Simulation summary

When an Al atom (bonded to 6 O at 1.83 to 2.06 Å; 5.4 Å into the amorphous Al2O3 from the electrode's outer plane) in a stack of amorphous Al2O3 between TaN(001) electrodes is calculated with r²SCAN ΔSCF (remark: atoms' shifts narrowly missed their lab check; one small model of the interface; the stack has a lower, rebuilt form; the oxide's binding energies are probably too high), the core-level Al 2p binding energy (from the Fermi level, calibrated to one measured line) is 76.68 eV. We ran LAK ΔSCF on r²SCAN geometries on an Al atom (bonded to 1 O at 1.84 Å and 8 Ti at 2.67 to 3.21 Å; bonded to the added O; 4.1 Å into the electrode from the electrode's outer plane) at interstitial O (4.0 Å into the electrode from the electrode's outer plane) in a stack of Ti3AlC(001)–amorphous HfO2–Ti3AlC(001) junction (remark: atoms' shifts narrowly missed their lab check; one small model of the interface; the stack's own moments are left out) and found that its core-level Al 2p binding energy (from the Fermi level, calibrated to one measured line) is 72.67 eV. We ran r²SCAN ΔSCF on an Al atom (bonded to 5 O at 1.79 to 2.01 Å and 1 Cl at 2.49 Å; bonded to the added Cl; 3.5 Å into the amorphous Al2O3 from the electrode's outer plane) at interstitial Cl (2.2 Å into the amorphous Al2O3 from the electrode's outer plane) in a stack of metal-insulator-metal stack (amorphous Al2O3, Mo(110) electrodes, O excess of 6.2 atoms/nm²) (remark: atoms' shifts narrowly missed their lab check; one small model of the interface; the stack has a lower, rebuilt form; includes a wider rearrangement of the stack; the oxide's binding energies are probably too high) and found that its core-level Al 2p binding energy (from the Fermi level, calibrated to one measured line) is 75.38 eV. When an added Al atom (bonded to 3 N at 1.84 to 1.91 Å; 2.1 Å into the amorphous Si3N4 from the interface) at a Si dangling bond (backed by three N) with Al in place of the Si (charge -1; spin moment 1 μB; 2.1 Å into the amorphous Si3N4 from the interface) in a stack of SiO2/Si3N4 is calculated with HSE06 ΔSCF (remark: atoms' shifts narrowly missed their lab check; one small model of the interface; the mean of any spin-split line), the core-level Al 2p binding energy (from the valence band maximum of amorphous Si3N4, calibrated to one measured line) is 70.96 eV.